DFT results

With GFN1-xTB (tight binding), we obtain for SiSn (space group Pm-3m) a relative energy vs. the P-3m1 polymorph of -68.42 meV per atom. With DFT-PBEsol, we obtain for BiSe (space group No. 194) (remark: doubtful: it includes the strain energy of another functional's geometry) a relative energy vs. the P-3m1 polymorph of 155.3 meV per atom.